Simulation summary

Formula & Symmetry & Case & Method & Remark & Result \\
\hline
zinc-blende SiGe & F-43m & -3.6% uniaxial strain along [001] & GGA-PBEsol & - & average volume per atom 21 Å³/atom \\
delafossite LaCuO$_{2}$ & - & +3% biaxial (11$\bar{2}$0) strain at constant perpendicular cell length & vdW-DF & - & m$_{e}$* 0.76 mₑ \\
SnWSe$_{4}$ & P2/m, no. 10 & - & revTPSS & doubtful: it includes the strain energy of another functional's geometry & E$_{f}$ -0.3 eV atom⁻¹ \\
IrRuZnGa & F$\bar{4}$3m, no. 216 & - & GGA-PBEsol & - & lowest zone-centre optic mode frequency (negative when imaginary) 135.3 cm⁻¹ \\